Q: What does r²SCAN+rVV10 give for the etch step (*N)SiF3 + Cl(g) → *N• + SiClF3(g) (Cl• breaking the last Si-N back bond, from the Si side; once the site has reacted with 2 HF) on amorphous Si3N4 with 4.3 F and 4.3 NH per nm² (Si site with initial d(Si–F) = 1.57, 1.58, 1.58 Å and d(Si–N) = 1.67 Å, 1.16 nm² supercell) (remark: one patch of a glass that a learned potential made; one site of one small amorphous model; the surface is metastable, as it has a lower form)?
A: The Si-Cl separation at the saddle point (bond formed in the reaction) is 2.01 Å, the r(Si-N) at the TS, bond broken is 2.63 Å and the lower bound on the magnitude of the transition-state imaginary frequency is 36 1/cm.

Q: What does r²SCAN+rVV10 give for the etch step (*Ge)SiHCl2 + HCl(g) → *GeH + SiHCl3(g) (HCl breaking the last Si-Ge back bond) on Ge(111) with a single hydrogen atom chemisorbed on each first-layer germanium atom (lateral cell size: 1.25 nm²)?
A: The Si-Cl distance at the transition state (a bond that the reaction forms) is 2.73 Å, the Ge-H distance at the transition state (a bond that the reaction forms) is 1.83 Å, the scissile Cl–H bond length in the transition structure is 1.82 Å, the scissile Si–Ge bond length in the transition structure is 2.71 Å and the TS imaginary frequency (lower bound) is 566 1/cm.